First-principles data

When KYAlTaO6 (P4mm, No. 99) is calculated with DFT-PBE, the average volume per atom is 12.0 Å³ per atom. When rock-salt NaF (+1% uniaxial strain along [110]) is calculated with MACE-MPA-0 (machine-learned potential), the elastic strain energy is 0.277 meV/atom and the uniaxial normal stress (compression negative) is 0.673 GPa. We ran DFT-HSE06 on Hf2GeTiO8 (Pm, No. 6) (on the lattice of Hf2ZrTiO8) and found that its theoretical energy gap is 4.59 eV. We ran PET-MAD-S 1.6+D3(BJ) (machine-learned potential) on Ca3In2N4 (C2/c) and found that its average volume per atom is 15.5 Å³ per atom.